Computed values

Al-Ni compound Al3Ni2 (#71), ε_biax = -2% in the (100) plane by BEEF-vdW -> DOS within ~0.2 eV of E_F 0.426 states/eV per atom, strain energy E_s 7.840 meV per atom, average in-plane normal stress (+ tensile, − compressive) -4.603 GPa
NiCo2Si3 (P4/mmm) by LDA -> DOS within ~0.2 eV of E_F 0.652 states/eV per atom
Cu2Sb (Fm-3m), on the lattice of Rh2Sb by WC -> DOS within ~0.2 eV of E_F 0.364 states/eV per atom, average Fermi velocity 9.274 10⁵ m/s
TaVB4 (tantalum vanadium boride) (#71) by LDA -> DOS within ~0.2 eV of E_F 0.396 states/eV per atom
Lu4CNO2 (I4/mmm) by r2SCAN+rVV10 -> DOS within ~0.2 eV of E_F 0.154 states/eV per atom
La2Co2I (P-6m2) by PBEsol -> DOS within ~0.2 eV of E_F 0.910 states/eV per atom, G_Hill 27.74 GPa, aggregate Young's modulus Y (VRH) 72.91 GPa, C11 109.6 GPa, C12 61.41 GPa, C13 34.63 GPa
Cr3N2 (chromium nitride) (#166), -1.6% uniaxial strain parallel to [1-100] by PBEsol -> DOS within ~0.2 eV of E_F 0.728 states/eV per atom, strain energy E_s 3.498 meV per atom, uniaxial normal stress (compression negative) -8.523 GPa
MgTiAuZn (F-43m) by r²SCAN -> DOS within ~0.2 eV of E_F 0.488 states/eV per atom, average Fermi velocity 4.204 10⁵ m/s
Au (#225) by r²SCAN -> DOS within ~0.2 eV of E_F 0.270 states/eV per atom, average Fermi velocity 14.26 10⁵ m/s, direction-averaged ω_p 9.135 eV, ⟨ρλ⟩ (orientational average) 8.518 10⁻¹⁶ Ω m² [experiment: plasma energy = 9 eV]
RhLiCu4 (F-43m) by PBEsol -> DOS within ~0.2 eV of E_F 0.380 states/eV per atom, G_Hill 65.52 GPa, aggregate Young's modulus Y (VRH) 170.0 GPa, C11 210.2 GPa, C12 104.9 GPa, C44 75.81 GPa
Zr-Nb-Zn compound Zr3NbZn2 (#123) by r2SCAN-L -> DOS within ~0.2 eV of E_F 0.934 states/eV per atom
Ca-Mg-Pd-Al compound CaMgPd2Al2 (#164) by WC -> DOS within ~0.2 eV of E_F 0.418 states/eV per atom
Al3NSb2 (#119) by r²SCAN -> DOS within ~0.2 eV of E_F 0.096 states/eV per atom
Sc-Ru-Ga compound ScRuGa (#74) by r2SCAN+SOC -> DOS within ~0.2 eV of E_F 0.669 states/eV per atom
MoRh5 (P-62m) by PBEsol -> DOS within ~0.2 eV of E_F 1.115 states/eV per atom, G_Hill 138.1 GPa, aggregate Young's modulus Y (VRH) 359.4 GPa, C11 505.9 GPa, C12 199.9 GPa, C13 186.3 GPa
Sr-Mg-Ag-In compound SrMgAg2In2 (#164), +4.5% shear, axes [1-100] and [0001] by HSE06 -> DOS within ~0.2 eV of E_F 0.372 states/eV per atom, strain energy E_s 2.583 meV per atom, τ_shear 0.722 GPa
Sr-Mg-Al-In compound Sr2MgAlIn2 (#8), +0.75% uniaxial strain parallel to [010] by MS-PBEl -> DOS within ~0.2 eV of E_F 0.409 states/eV per atom, strain energy E_s 0.276 meV per atom, uniaxial normal stress (compression negative) 0.430 GPa
ZrTi2NbGe2 (zirconium titanium niobium germanide) (#99) by HISS -> DOS within ~0.2 eV of E_F 0.552 states/eV per atom
Ti-Cr-Fe compound Ti2CrFe (#225) by v2-sregTM -> DOS within ~0.2 eV of E_F 1.000 states/eV per atom, average Fermi velocity 3.055 10⁵ m/s, spin polarization near the Fermi level -77.07 %, maximum spin magnetic moment on a single atom 1.726 μ_B
Z-phase TaCrN (#129) by SCAN -> DOS within ~0.2 eV of E_F 0.340 states/eV per atom
Pd-Ni-Ga compound PdNi2Ga (#123), at the lattice parameters of PdNi2Al by AM05+SOC -> DOS within ~0.2 eV of E_F 0.969 states/eV per atom, maximum spin magnetic moment on a single atom 0.322 μ_B, largest absolute orbital contribution to an atom's magnetic moment 0.023 μ_B
NiAs-type SnCu, (10-10)-plane biaxial strain: +2.4%, cell clamped out of plane by TM -> DOS within ~0.2 eV of E_F 0.340 states/eV per atom, average Fermi velocity 11.25 10⁵ m/s, strain energy E_s 8.589 meV per atom, average in-plane normal stress (+ tensile, − compressive) 4.633 GPa
Ta4AlC2As (P-6m2) by LDA -> DOS within ~0.2 eV of E_F 0.340 states/eV per atom
Zr-Ag-Cd compound Zr2AgCd (#123) by r²SCAN -> DOS within ~0.2 eV of E_F 1.019 states/eV per atom, average Fermi velocity 3.999 10⁵ m/s